Formula & Case & Functional & Remark & net Mo growth per cycle at 100 °C [atoms/nm²] & net Mo growth per cycle at 200 °C [atoms/nm²] & net Mo growth per cycle at 300 °C [atoms/nm²] & net Mo growth per cycle at 400 °C [atoms/nm²] \\
\hline
thermal ALD cycle MoCl$_{5}$ / purge / CH$_{3}$CH(CH$_{3}$)OH / purge for Mo on Mo(110) & doses: 10 Pa for 2 s then 100 Pa for 10 s, with 5 s purges & a mean-field microkinetic model on rev-vdW-DF2 (worse than guessing on published processes) & this model missed its lab check; no growth of Mo, with solid MoCl2 favoured; that may be false, as this functional puts deposition too far uphill & 0.00 & 0.00 & 0.00 & 0.00 \\